Computed values

Compound  Symmetry  Case  Functional  Density of states within about 0.4 eV of the Fermi level [states/eV per atom]
PdLi2Sb  No. 216  neutral lithium-site vacancy (next to 4 Li and 4 Sb), cell size N_atoms = 32  vdW-DF3-opt1  0.340
ordered W0.625Mo0.375  No. 25  neutral molybdenum-site vacancy (next to 2 Mo and 6 W), cell size N_atoms = 32  PBEsol  0.544